First-principles data

1. PtMoSe4 (P2/m): GFN1-xTB (tight binding) (remark: doubtful: it relaxed to a cell whose proportions differ from the given one's by over 8%) incompressibility 41 GPa
2. Ga2Al4PAs5 (P3m1): MACE-MPA-0 (machine-learned potential) incompressibility 79 GPa
3. GeSSe (P3m1): DFT-LDA incompressibility 42 GPa
4. Co2PF (R-3m): CHGNet 0.3.0 (machine-learned potential) (remark: doubtful: it relaxed to a cell whose proportions differ from the given one's by over 8%) incompressibility 105 GPa
5. CdZnGeO4 (Imma): MACE-MPA-0 (machine-learned potential) incompressibility 136 GPa
6. ordered In0.5Ga0.5Te (P4/mmm): DFT (PBEsol) incompressibility 52 GPa
7. BaSr2Ti3O9 (P-3m1): DFT (PBEsol) incompressibility 184 GPa
8. w-indium nitride: DFT-LDA incompressibility 144 GPa [lab value: bulk modulus 125.5 GPa (wurtzite, X-ray diffraction)]
9. CrMnAs2 (P-3m1): SevenNet-l3i5 (machine-learned potential) incompressibility 101 GPa
10. MnReS4 (P2/m): PET-OMat-S (machine-learned potential) incompressibility 96 GPa
11. MgIn3 (P4/mmm), relaxed from Cmmm: DFT-LDA incompressibility 46 GPa
12. Cd6ZnSTe6 (Cm): PET-OMat-S+D3(BJ) (machine-learned potential) incompressibility 42 GPa